DFT results

monoclinic Hf5N5Sc (C2/m) / r2SCAN / rigidity modulus 143 GPa / Young's modulus 357 GPa
ZnCN2 (R-3m) / r2SCAN / rigidity modulus 34 GPa / Young's modulus 93 GPa
orthorhombic HfIn2O5 (Pnma) / r2SCAN / rigidity modulus 64 GPa / Young's modulus 168 GPa
tetragonal Ag2BInSe4 (I-4) / r2SCAN / rigidity modulus 14 GPa / Young's modulus 40 GPa
K2Na2LiIn5O10 (R-3m) / r2SCAN / rigidity modulus 56 GPa / Young's modulus 142 GPa
RhIrS3 (R-3) / r²SCAN+rVV10 / rigidity modulus 89 GPa / Young's modulus 228 GPa
monoclinic Bi2Cs5PSn (P21/c) / r²SCAN+rVV10 / rigidity modulus 8 GPa / Young's modulus 21 GPa
hcp Zr / r2SCAN / rigidity modulus 41 GPa / Young's modulus 108 GPa [experimental value: shear modulus = 36.1 GPa (low reliability), Young's modulus = 94.5 GPa (hcp, average)]
rhombohedral ordered Bi2Te2.5S0.5 (R-3m) / r²SCAN+rVV10 / rigidity modulus 19 GPa / Young's modulus 46 GPa
K5Na2Sr2Te3 (P-3m1) / r²SCAN+rVV10 / rigidity modulus 4 GPa / Young's modulus 9 GPa
trigonal BiPoSb (P3m1) / r²SCAN+rVV10 / rigidity modulus 22 GPa / Young's modulus 55 GPa
tetragonal HgMgP2Zn (I41/acd) / r2SCAN / rigidity modulus 27 GPa / Young's modulus 69 GPa
tetragonal O3RaTl (I4/mcm) / r2SCAN / rigidity modulus 43 GPa / Young's modulus 112 GPa
monoclinic F2InO2Y (P21) / r2SCAN / rigidity modulus 37 GPa / Young's modulus 92 GPa
hexagonal AuInLi (P63/mmc) / r2SCAN / rigidity modulus 19 GPa / Young's modulus 53 GPa
hexagonal NV (P63/mmc) / r2SCAN / rigidity modulus 228 GPa / Young's modulus 535 GPa [experimental value: NV (Fm-3m): shear modulus = 159 GPa (isotropic average); NV (NaCl type, Fm-3m): Young's modulus = 357 GPa]
Al6WO12 (R-3) / r2SCAN / rigidity modulus 43 GPa / Young's modulus 109 GPa
marcasite-type RuSb2 / r2SCAN / rigidity modulus 88 GPa / Young's modulus 215 GPa
trigonal O6SnTa2 (P-31m) / r2SCAN / rigidity modulus 44 GPa / Young's modulus 115 GPa
2H-TaTe2 (P63/mmc) / r²SCAN+D4 / rigidity modulus 21 GPa / Young's modulus 52 GPa
orthorhombic IrOs2Te6 (Pnma) / r2SCAN / rigidity modulus 64 GPa / Young's modulus 161 GPa
monoclinic ordered In0.75Ga0.25Se0.125S0.875 (Pm) / r²SCAN+rVV10 / rigidity modulus 22 GPa / Young's modulus 55 GPa
tetragonal ordered Sr4Sb2Se0.5S0.5 (I-4) / r²SCAN+rVV10 / rigidity modulus 20 GPa / Young's modulus 51 GPa
W8N (Fmm2) / r2SCAN / rigidity modulus 164 GPa / Young's modulus 422 GPa
NaLiSn2Br3Cl3 (R3) / r²SCAN+rVV10 / rigidity modulus 5 GPa / Young's modulus 13 GPa
cubic LaSrTlZn (F-43m) / r2SCAN / rigidity modulus 24 GPa / Young's modulus 60 GPa
tetragonal Al2MoN4 (I-42d) / r2SCAN / rigidity modulus 78 GPa / Young's modulus 206 GPa
cubic O3RbTa (Pm-3m) / r2SCAN / rigidity modulus 138 GPa / Young's modulus 339 GPa
VFeSb (F-43m) / r2SCAN / rigidity modulus 44 GPa / Young's modulus 108 GPa
Si4N5 (C2/m) / r2SCAN / rigidity modulus 89 GPa / Young's modulus 224 GPa
tetragonal AlFe3LiN8Si3 (P-4) / r2SCAN / rigidity modulus 95 GPa / Young's modulus 242 GPa
trigonal ordered AgBe3Ga0.5Al0.5O5 (P-3m1) / r2SCAN / rigidity modulus 80 GPa / Young's modulus 213 GPa